{"formula": "monoclinic zirconia", "case": "complex formed by Si substituting for Zr and Ta substituting for Zr, charge 0, spin 1/2, about C1 symmetry, nucleus: Ta with 7 O at 1.95 to 2.27 Å, part of the defect, 3.74 Å from the atom with the most spin", "xc": "PBEsol on HSE06 geometries", "remark": "transition-metal guests' couplings missed their lab check; this charge is never the stable one; the PAW potential made test molecules' isotropic parts too large; the isotropic part lacks core polarization", "isotropic ¹⁸¹Ta hyperfine coupling a [MHz]": -9.08}